Simulation summary

| crystal | system | method | remark | E(parent bulk) − E(monoclinic P21/c bulk) [meV per cation] |
|---|---|---|---|---|
| a free-standing (100) film of 8 cation layers cut from tetragonal (P42/nmc) HfO2 | indexed on a 3.6 × 3.6 × 5.2 Å cell, with 1 × (O replaced by NH) on each face per 37 Å² cell | LDA on r2SCAN+rVV10 geometries | not checked against measurements | 114.6 |
| slab model of the orthorhombic Pca21 Hf0.5Zr0.5O2 (111) surface (free-standing, 5 cation layers) | polarization along c, alternating Hf and Zr planes, 2 F⁻ adsorbed on the positive surface and as many O replaced by F on the negative surface per 45 Å² cell | one-shot HSE06 on r2SCAN+rVV10 orbitals and geometries | not checked against measurements | 66.1 |
| Pbcn ZrO2 (100) slab in vacuum (6 cation layers) | bare slab, lateral cell dimensions optimized, areas based on the original cut, indices in the 5.0 × 5.6 × 5.2 Å basis | one-shot HSE06 on r2SCAN+rVV10 orbitals and geometries | not checked against measurements | 108.6 |